DFT results

Sn<sub>2</sub>Al<sub>2</sub>AgLiSe<sub>8</sub> in Imm2, +0.5% uniaxial strain along [001]
functional: PBEsol
volume: 23.3 Å³ per atom

ordered GeSe<sub>0.25</sub>Te<sub>0.75</sub> in Pmc2<sub>1</sub>, +3% biaxial strain in the (001) plane
functional: r2SCAN+rVV10
volume: 27.9 Å³ per atom